Computed values

monoclinic HfO2, Os_{Hf}, charge +3, spin 1/2, about C1 symmetry, nucleus: Hf with 7 O at 2.03 to 2.27 Å, 3.46 Å from the atom with the most spin by r2SCAN on HSE06 geometries (remark: hardly checked against measurements for such a metal; the isotropic part lacks core polarization) -> ¹⁷⁷Hf isotropic hyperfine parameter a_iso 16.8 MHz, ¹⁷⁷Hf anisotropic hyperfine parameter b (A∥ = a + 2b) 1.96 MHz